Simulation summary

Task: estimate the r2SCAN result for H4NF (P63mc) (-0.5% biaxial strain in the (0001) plane).
Answer: strain energy 0.050 meV atom⁻¹ and average in-plane normal stress (+ tensile, − compressive) -0.157 GPa

Task: estimate the LDA result for 1T-HfS2 (P-3m1) (+1.5% biaxial strain in the (0001) plane).
Answer: strain energy 5.018 meV atom⁻¹ and average in-plane normal stress (+ tensile, − compressive) 2.535 GPa

Task: estimate the PBEsol result for orthorhombic In2GaAlSbAs3 (Pmm2, #25) (uniaxially strained by -2% along [010]).
Answer: strain energy 2.951 meV atom⁻¹ and applied uniaxial stress (σ > 0 for tension) -1.692 GPa

Q: What does PBE give for rhombohedral Ru4Ge3Si (R3, #146) ((0001) biaxial strain, ε_∥ = +2%, ε_⊥ = 0)?
A: The strain energy is 14.24 meV atom⁻¹ and the average in-plane normal stress (+ tensile, − compressive) is 7.780 GPa.

Q: What does SevenNet-0 (machine-learned potential) give for MnS (R-3m) (-1.6% biaxial strain in the (0001) plane)?
A: The strain energy is 3.043 meV atom⁻¹ and the average in-plane normal stress (+ tensile, − compressive) is -1.841 GPa.

Q: What does PBEsol give for strontiofluorite (SrF2) ((110)-plane biaxial strain: -0.5%)?
A: The strain energy is 0.317 meV atom⁻¹ and the average in-plane normal stress (+ tensile, − compressive) is -0.637 GPa.

Task: estimate the MACE-MPA-0 (machine-learned potential) result for orthorhombic PtNi3Al4 (Cmmm, #65) ([001], [010] shear strain component = +1.5%).
Answer: strain energy 0.910 meV atom⁻¹ and τ 1.529 GPa

Task: estimate the EAM (force field) result for orthorhombic FePtNi6 (Pmm2, #25) ((001)-plane biaxial strain: +1.5%).
Answer: strain energy 4.154 meV atom⁻¹ and average in-plane normal stress (+ tensile, − compressive) 3.884 GPa

Q: What does PET-MAD-S 1.6 (machine-learned potential) give for monoclinic Hf2WTiO8 (C2/m, #12) ((010)-plane biaxial strain: -0.8%)?
A: The strain energy is 1.393 meV atom⁻¹ and the average in-plane normal stress (+ tensile, − compressive) is -2.249 GPa.

Q: What does PBE give for monoclinic In4NPAs2 (Cm, #8) ((001)-plane biaxial strain: -1%)?
A: The strain energy is 1.473 meV atom⁻¹ and the average in-plane normal stress (+ tensile, − compressive) is -0.960 GPa.

Task: estimate the SevenNet-0 (machine-learned potential) result for trigonal Ga3AlAs4 (P3m1, #156) ((0001)-plane biaxial strain: +1%).
Answer: strain energy 1.751 meV atom⁻¹ and average in-plane normal stress (+ tensile, − compressive) 1.159 GPa

Task: estimate the PBE result for monoclinic Pd2Ni2GeSi3 (Pm, #6) ((010) biaxial strain, ε_∥ = -3.6%, ε_⊥ = 0) (remark: doubtful).
Answer: strain energy 38.98 meV atom⁻¹